Calculated properties

## Cu$_{2}$Ta [Immm, #71]
PET-OMAD-S (machine-learned potential) results
bulk elastic modulus: 166 GPa